Simulation summary

According to r2SCAN, S2Se3Zn5 [Imm2] ([010] axis strained uniaxially by -1.2%) has a lattice constant a of 3.927 Å, a lattice constant b of 19.41 Å, a lattice constant c of 5.592 Å, a density of 4.895 g/cm³, a mean distance to the nearest neighbour of 2.367 Å and a shortest distance from S to its first shell of neighbours of 2.327 Å.
According to r2SCAN, AgAl2Cu2 [Cm] has a lattice constant a of 8.961 Å, a lattice constant b of 3.359 Å, a lattice constant c of 6.404 Å, a density of 6.924 g/cm³, a mean distance to the nearest neighbour of 2.559 Å and a β of the conventional cell of 134.0 °.
According to r2SCAN, N5NbTa4 [P-6m2] has a lattice constant a of 2.939 Å, a lattice constant c of 14.42 Å, a density of 13.65 g/cm³ and a mean distance to the nearest neighbour of 2.223 Å.
At the r2SCAN level, Sc3HfZn4 [P4/mmm] shows a lattice constant a of 3.306 Å, a lattice constant c of 13.35 Å, a density of 6.545 g/cm³ and a mean distance to the nearest neighbour of 2.865 Å.
According to HSE06, GaRhS [Pmn21] ([010] axis strained uniaxially by +1%) has a lattice constant a of 2.896 Å, a lattice constant b of 5.449 Å, a lattice constant c of 6.125 Å, a density of 7.032 g/cm³, a mean distance to the nearest neighbour of 2.332 Å and a shortest distance from S to its first shell of neighbours of 2.274 Å.
At the HSE06 level, BN4PSi [R3] shows a lattice constant a of 4.572 Å, a lattice constant c of 13.55 Å, a density of 2.557 g/cm³ and a mean distance to the nearest neighbour of 1.492 Å.
At the r2SCAN level, C2Ge2Pb3Sn [Pmm2] shows a lattice constant a of 3.894 Å, a lattice constant b of 4.139 Å, a lattice constant c of 12.02 Å, a density of 7.795 g/cm³, a mean distance to the nearest neighbour of 2.421 Å and a shortest distance from Sn to its first shell of neighbours of 2.274 Å.
At the r2SCAN level, AgAsO4Zn [I-4] (under biaxial strain of +0.75% in the (001) plane) shows a lattice constant a of 5.085 Å, a lattice constant c of 7.875 Å, a density of 5.090 g/cm³, a mean distance to the nearest neighbour of 1.832 Å and a strain normal to the (001) plane of -1.654 %.
At the r2SCAN level, CuHg2InSe4 [I-4] (under biaxial strain of -0.5% in the (001) plane) shows a lattice constant a of 5.989 Å, a lattice constant c of 11.98 Å, a density of 6.918 g/cm³, a mean distance to the nearest neighbour of 2.502 Å, a shortest distance from Hg to its first shell of neighbours of 2.685 Å and a longest distance from Hg to its first shell of neighbours of 2.686 Å.
According to HSE06, AlLaSSe [Pm] (under biaxial strain of -1.6% in the (001) plane) has a lattice constant a of 4.163 Å, a lattice constant b of 4.034 Å, a lattice constant c of 5.834 Å, a density of 4.958 g/cm³, a mean distance to the nearest neighbour of 2.570 Å and a shortest distance from La to its first shell of neighbours of 3.025 Å.
According to r2SCAN, AsBaBrMg [P4/nmm] (under biaxial strain of +1% in the (110) plane) has a lattice constant a of 4.781 Å, a lattice constant c of 10.48 Å, a density of 4.386 g/cm³, a mean distance to the nearest neighbour of 2.975 Å, a shortest distance from Br to its first shell of neighbours of 3.202 Å and a longest distance from Br to its first shell of neighbours of 3.406 Å.
According to PBEsol, Sr2P [Pnnm] has a lattice constant a of 7.153 Å, a lattice constant b of 7.169 Å, a lattice constant c of 4.408 Å, a density of 3.030 g/cm³ and a mean distance to the nearest neighbour of 3.003 Å.